Q: What does r2SCAN meta-GGA give for strontium zirconium nitride (SrZrN2) (Imma)?
A: The volume is 14.6 Å³/atom.

Task: estimate the r2SCAN meta-GGA result for the (100) face of potassium manganese fluoride (KMnF3) (P2_1/m) (8.8 Å film) (remark: not the ground state).
Answer: largest spin moment on one atom 4.624 μB

Q: What does OFR2 give for magnesium rhodium germanide (Mg2Rh3Ge2) (R-3m)?
A: The calculated band gap is 0.00 eV.

Q: What does HSEsol give for the (100) face of Ca-Zn-Al compound Ca6ZnAl (I4/mmm) (7.9 Å film)?
A: The work function is 3.03 eV.